DFT results

LAK predicts that CaMg₄Yb [P6̄m2] has a density of states within about 0.4 eV of the Fermi energy of 0.588 states/eV per atom.
r2SCAN+rVV10 predicts that Ti₃Ta₃Ru₄Cu₂ [P3̄m1] (-1.2% biaxial strain in the (0001) plane) (remark: doubtful: the average over energy may be far from the value at the Fermi level itself, and can even change the other way) has a density of states within about 0.4 eV of the Fermi energy of 0.496 states/eV per atom.
r2SCAN+rVV10 predicts that Ru2CoIrSi8 [R3m] has a density of states within about 0.4 eV of the Fermi energy of 0.392 states/eV per atom.
DFT (PBEsol) predicts that RuCo₂PdSi₈ [P4/mmm] (at 8 GPa) has a density of states within about 0.4 eV of the Fermi energy of 0.308 states/eV per atom.
WC gives Re₃SnS₄Se₄ [Pmm2] a density of states within about 0.4 eV of the Fermi energy of 0.336 states/eV per atom.
DFT (PBE) gives LiCo2O4 [Imma] a density of states within about 0.4 eV of the Fermi energy of 0.548 states/eV per atom and a maximum spin magnetic moment on a single atom of 2.417 Bohr magnetons.
LAK gives NbHfP [Pnma] a density of states within about 0.4 eV of the Fermi energy of 0.472 states/eV per atom.
DFT (PBEsol) gives SnSi₇C₄Ge₄ [P3m1] a density of states within about 0.4 eV of the Fermi energy of 0.146 states/eV per atom.
DFT (PBEsol) gives ZrNbTi₂O₈ [C222] (remark: doubtful) a density of states within about 0.4 eV of the Fermi energy of 0.359 states/eV per atom and a spin polarization near EF of 21.48 %.
AM05 gives cementite-type Pd₃P (-0.8% uniaxial strain along [010]) a density of states within about 0.4 eV of the Fermi energy of 0.382 states/eV per atom.
DFT (PBEsol) gives dititanium carbide (Ti₂C) [Fd3̄m] (+1% biaxial strain in the (001) plane) a density of states within about 0.4 eV of the Fermi energy of 0.530 states/eV per atom, an energy relative to the unstrained structure of 1.564 meV per atom and an average in-plane stress (σxx + σyy)/2 (tensile > 0) of 2.003 GPa.
r2SCAN+rVV10 gives Nb3MoS8 [Pmm2] (+2% uniaxial strain along [001]) (remark: doubtful) a density of states within about 0.4 eV of the Fermi energy of 0.544 states/eV per atom.
DFT (PBE) predicts that MoRu₁₁ [R32] (-1% uniaxial strain along [1-100]) has a density of states within about 0.4 eV of the Fermi energy of 0.899 states/eV per atom, an energy relative to the unstrained structure of 2.088 meV per atom and a σ (uniaxial, tension positive) of -4.870 GPa.
DFT (PBE) gives TaRe2SnSe3S5 [P3m1] a density of states within about 0.4 eV of the Fermi energy of 0.593 states/eV per atom and a maximum spin magnetic moment on a single atom of 0.095 Bohr magnetons.
DFT-LDA gives manganese tetraboride (MnB₄) [Immm] (spins alternating (001) planes) (remark: doubtful) a density of states within about 0.4 eV of the Fermi energy of 0.217 states/eV per atom.
revTPSS predicts that Mo₄AlC₃ [P6₃/mmc] (+3% uniaxial strain along [11-20]) has a density of states within about 0.4 eV of the Fermi energy of 0.619 states/eV per atom.
DFT (PBEsol) gives Hg₂Sb₂Te₅ [P3m1] (P3m1 order with 43% unlike pairs) a density of states within about 0.4 eV of the Fermi energy of 0.458 states/eV per atom and a relative energy vs. the P3̄m1 ordering with 29% heteroatomic pairs of 25.85 meV per atom.
DFT (PBE) predicts that LaSi6 [P4/nbm] (on the lattice of LaAl6) has a density of states within about 0.4 eV of the Fermi energy of 0.513 states/eV per atom.
GFN1-xTB (tight binding) predicts that SnSi5C4Ge2 [P3m1] has a density of states within about 0.4 eV of the Fermi energy of 0.105 states/eV per atom.
optB88-vdW gives Hf3ZrTi2N6 [C2/m] a density of states within about 0.4 eV of the Fermi energy of 0.398 states/eV per atom.
DFT (PBEsol) predicts that CoNi₃Si₂ [P2₁/m] has a density of states within about 0.4 eV of the Fermi energy of 0.507 states/eV per atom.
DFT (PBE) predicts that ZrNb₆N₇ [R3̄m] has a density of states within about 0.4 eV of the Fermi energy of 0.450 states/eV per atom.
DFT (PBE) gives Sr3Ta2SnO9 [P4/mmm] a density of states within about 0.4 eV of the Fermi energy of 0.200 states/eV per atom.
rev-vdW-DF2 gives Nb₂W₂SSe₇ [P3m1] a density of states within about 0.4 eV of the Fermi energy of 0.390 states/eV per atom.
optB88-vdW predicts that Sn₄S₅Se₃ [P3m1] (on the lattice of W4S5Se3) has a density of states within about 0.4 eV of the Fermi energy of 0.512 states/eV per atom.
DFT (PBE) gives Ba3Zr2Te7 [I4/mmm] a density of states within about 0.4 eV of the Fermi energy of 0.206 states/eV per atom.
DFT-LDA gives Nb3WO8 [C2/m] (-2.25% biaxial strain in the (001) plane) a density of states within about 0.4 eV of the Fermi energy of 0.424 states/eV per atom.
PBEsol+D3 predicts that RbAu₄Al₆ [P6̄m2] (on the lattice of RbAu4In6) has a density of states within about 0.4 eV of the Fermi energy of 0.351 states/eV per atom.
r2SCAN meta-GGA predicts that platinum digermanide (PtGe₂) [Cmce] (on the lattice of NiGe2) has a density of states within about 0.4 eV of the Fermi energy of 0.261 states/eV per atom.
DFT (PBE) predicts that TaNb7C8 [Fmm2] (on the lattice of TaNb7N8) has a density of states within about 0.4 eV of the Fermi energy of 0.693 states/eV per atom.
DFT (PBE) predicts that C14 HfAl₂ (-1.6% biaxial strain in the (0001) plane) has a density of states within about 0.4 eV of the Fermi energy of 0.338 states/eV per atom, an energy relative to the unstrained structure of 8.207 meV per atom and an average in-plane stress (σxx + σyy)/2 (tensile > 0) of -4.744 GPa.
optB86b-vdW predicts that Re₂Se₃Te [P3̄m1] has a density of states within about 0.4 eV of the Fermi energy of 0.832 states/eV per atom.